DFT results

formula	space group	case	method	result
intermetallic ScIrPdZn	F-43m	recoil-free γ-ray resonance absorption by iridium-193	r²SCAN	δIS (Ir, rel. to Ir metal) 0.35 mm/s; QS(Ir) 0.00 mm/s
MoSAt	F-43m	-	r2SCAN+rVV10	S NQCC (absolute value) 7.44 MHz; highest zero-field quadrupole resonance frequency of the S nuclei 3.72 MHz; EFG tensor eigenvalue Vzz for At -47.8 ×10²¹ V/m²; η of the EFG at At 0.00